Simulation summary

SnCa$_6$SiO$_2$ in I4/mmm was studied in HSE06 hybrid DFT (remark: doubtful: it includes the strain energy of another functional's geometry), where its energy relative to the composition-weighted average of Ca$_3$SiO and Ca$_3$SnO in their Pnma forms equals 11.38 meV/atom.